CoFeS4 (space group No. 10) by r2SCAN meta-GGA => K0 134 GPa